DFT results

At the DFT (r2SCAN) level, Mg3(SO4)2(SeO4) in No. 141 shows a cell volume per atom of 11 A^3/atom. At the DFT (r2SCAN) level, Ta2CSe in No. 166 shows a cell volume per atom of 16 A^3/atom. At the DFT (r2SCAN) level, Ba5Ta4O14 in No. 12 shows a cell volume per atom of 16 A^3/atom. At the hybrid DFT (HSE06) level, ZnHfTa2O8 in No. 3 shows a cell volume per atom of 12 A^3/atom. At the hybrid DFT (HSE06) level, ordered Ga0.5Al1.5O3 in No. 146 shows a cell volume per atom of 9 A^3/atom. At the DFT (LDA) level, Ir2TaAl in No. 139 shows a cell volume per atom of 15 A^3/atom. At the DFT (r2SCAN) level, CuZrTaS5 in No. 36 shows a cell volume per atom of 23 A^3/atom. At the DFT-PBEsol level, CaIn2O4 in No. 227 shows a cell volume per atom of 14 A^3/atom.